Calculated properties

Compound & Space group & Theory & Result \\
\hline
Cs$_5$Am$_2$S$_4$ICl$_8$ & Immm, #71 & r2SCAN+rVV10 shifted to the HSE06 gap & refractive index n (λ → ∞) 2.17; ε$_∞$ 4.71; RI at 589 nm 1.69; Δn (long-wavelength limit) 0.311; optical birefringence at 589 nm 0.539; direct-transition absorption onset at α = 1 × 10⁴ cm⁻¹ 0.95 eV \\
CuFeCm$_2$O$_6$ & P2$_1$/c, #14 & r2SCAN+U & magnitude of the spin contribution to the copper magnetic moment in the presence of SOC 0.86 Bohr magnetons; magnitude of the spin contribution to the iron magnetic moment in the presence of SOC 3.78 Bohr magnetons; absolute local spin moment on curium including SOC 6.19 Bohr magnetons; net spin moment with SOC 3.00 μB per formula unit \\
hafnium nickel germanide (Hf$_4$NiGe) & I422, #97 & r2SCAN & hafnium 5d occupation number per atom 3.1; mean energy of the filled hafnium 5d states measured from the Fermi level -1.73 eV; nickel 3d occupation number per atom 8.8; mean energy of the filled nickel 3d states measured from the Fermi level -2.28 eV; germanium 4s occupation number per atom 1.3; mean energy of the filled germanium 4s states measured from the Fermi level -9.36 eV \\
Bi2CoSbO8 & Cmmm & r2SCAN+U & bismuth 6s occupation number per atom 1.3; mean energy of the filled bismuth 6s states measured from the Fermi level -9.91 eV; bismuth 6p occupation number per atom 1.1; mean energy of the filled bismuth 6p states measured from the Fermi level -5.66 eV; cobalt 3d occupation number per atom 7.1; mean energy of the filled cobalt 3d states measured from the Fermi level -3.51 eV \\
lithium tantalum molybdenum oxide (LiTaMo$_2$O$_6$) & R3, #146 & r2SCAN+U & formation energy per atom -2.42 eV/atom \\
C$_5$H$_{10}$N$_2$O$_2$ & P2$_1$/c, #14 & r2SCAN+rVV10 & rigidity modulus 6.1 GPa; Young's modulus 16.2 GPa; Poisson's ratio ν 0.32; mass per unit volume 1.33 g/cm³; bulk modulus (K) 14.8 GPa; elastic anisotropy (universal index) 8.7 \\
La2SnGe & P21/m & r2SCAN & C11 123 GPa; C12 25.1 GPa; C13 38.9 GPa; C22 109 GPa; C23 49.8 GPa; C33 111 GPa \\
MgSb2O2(PO4)2 & P1 & r2SCAN shifted to the HSE06 gap & refractive index n (λ → ∞) 1.77; ε$_∞$ 3.12; RI at 589 nm 1.80; Δn (long-wavelength limit) 0.092; optical birefringence at 589 nm 0.117; V-number 27 \\
AgBSe$_2$ & P$\bar{1}$, #2 & HSE06 & theoretical E$_{gap}$ 1.67 eV \\
Cu$_2$UO$_2$(PO$_4$)$_2$ & C2/m, #12 & r2SCAN+U & magnitude of the spin contribution to the copper magnetic moment in the presence of SOC 0.75 Bohr magnetons \\
SeAt & P$\bar{1}$, #2 & r2SCAN+rVV10 & theoretical E$_{gap}$ 0.97 eV \\
calcium yttrium palladium silicide (CaYPd$_5$Si$_2$) & P4/mmm, #123 & r2SCAN & orbital-resolved DOS at E$_F$ for Ca 3d (eV⁻¹ per Ca atom) 0.20; orbital-resolved DOS at E$_F$ for Y 4d (eV⁻¹ per Y atom) 0.87; orbital-resolved DOS at E$_F$ for Pd 4d (eV⁻¹ per Pd atom) 0.28; orbital-resolved DOS at E$_F$ for Si 3p (eV⁻¹ per Si atom) 0.56 \\
zinc metastannate & Pnma, #62 & r2SCAN shifted to the HSE06 gap & direct-transition absorption onset at α = 1 × 10⁴ cm⁻¹ 3.44 eV; theoretical absorption onset relative to the band gap 0.35 eV; direct-transition absorption onset at α = 10 × 10⁴ cm⁻¹ 4.24 eV; α$_{dir}$(589 nm) 0.00 per μm; ideal solar conversion efficiency of a 0.5 micron thick PV cell without phonon-assisted absorption 1.6 % \\
Y-Sc-Zr compound Y$_2$Sc$_6$Zr & P6/mmm, #191 & r2SCAN & maximum integrated spin magnetization within an atomic sphere 0.16 Bohr magnetons \\
YPd2F11 & I4/mcm & r2SCAN & valence-band hole effective mass within the ab plane 2.7 m0; hole effective mass along c 20 m0 \\
barium ruthenium germanide (BaRu$_2$Ge$_2$) & Fddd, #70 & r2SCAN & real permittivity ε′ at 633 nm 9.3; imaginary part of the dielectric constant at a wavelength of 633 nm 16 \\
BaPd4SbAs2 & P4/mmm & r2SCAN & orbital-resolved DOS at E$_F$ for Ba 5d (eV⁻¹ per Ba atom) 0.34; orbital-resolved DOS at E$_F$ for Pd 4d (eV⁻¹ per Pd atom) 0.37; orbital-resolved DOS at E$_F$ for Sb 5s (eV⁻¹ per Sb atom) 0.048; orbital-resolved DOS at E$_F$ for Sb 5p (eV⁻¹ per Sb atom) 0.55; orbital-resolved DOS at E$_F$ for As 4s (eV⁻¹ per As atom) 0.053; orbital-resolved DOS at E$_F$ for As 4p (eV⁻¹ per As atom) 0.46 \\
LaRhIr2 & R-3m & r2SCAN & formation energy per atom -0.61 eV/atom \\
Sr18La2MgRu9O40 & C2/m & r2SCAN & magnetization 0.22 T; spin polarization at the Fermi level -99 % \\
Y$_8$Si$_3$AsTe$_3$ & R$\bar{3}$m, #166 & r2SCAN+rVV10 & electric field gradient V$_{zz}$ at Si 0.52 ×10²¹ V/m²; asymmetry parameter of the electric field gradient at Si 0.25; electric field gradient V$_{zz}$ at As 0.97 ×10²¹ V/m²; asymmetry parameter of the electric field gradient at As 0.00; As NQCC (absolute value) 7.28 MHz; highest nuclear quadrupole resonance frequency of arsenic 3.64 MHz \\
Na$_3$V(BO$_3$)(PO$_4$) & P2$_1$/m, #11 & r2SCAN+U & effective mass of electrons 12.00 m0 \\
C4H10K2O12P4Zn2 & P-1 & r2SCAN+rVV10 & average volume of potassium atoms by Bader partitioning 20.2 Å³; average volume of zinc atoms by Bader partitioning 10.7 Å³; average volume of hydrogen atoms by Bader partitioning 4.8 Å³; average volume of carbon atoms by Bader partitioning 10.4 Å³; average volume of phosphorus atoms by Bader partitioning 3.4 Å³; average volume of oxygen atoms by Bader partitioning 16.9 Å³ \\
terbium cobalt germanide (Tb$_3$Co$_2$Ge$_3$) & Cmcm, #63 & r2SCAN & mean Bader charge on terbium atoms 1.48 e; mean Bader charge on cobalt atoms -0.50 e; mean Bader charge on germanium atoms -1.14 e \\
CsAgSiO$_3$ & C2/m, #12 & r2SCAN & conduction-band effective mass at 11° from the normal to the (001) plane 0.52 m0; electron effective mass along the b axis 0.85 m0; effective electron mass at 11° to the a direction 1.1 m0 \\